{"compound": "free pair of neutral lanthanum and rhenium atoms", "system": "lowest-lying state found, measured from the free-atom dissociation limit", "method": "scalar-relativistic PBE0", "remark": "not checked against measurements", "interaction energy at a separation of 0.4 Å [eV]": 8842.3, "interaction energy at a separation of 0.45 Å [eV]": 6132.8, "interaction energy at a separation of 0.5 Å [eV]": 4405.6, "interaction energy at a separation of 0.6 Å [eV]": 2419.5, "interaction energy at a separation of 0.7 Å [eV]": 1384.0, "interaction energy at a separation of 0.8 Å [eV]": 819.7}